Calculated properties

[DFT-HSE06] ZrS2, sheet, two layers, turned 180°, S over Zr (remark: doubtful): IP = 7.0 eV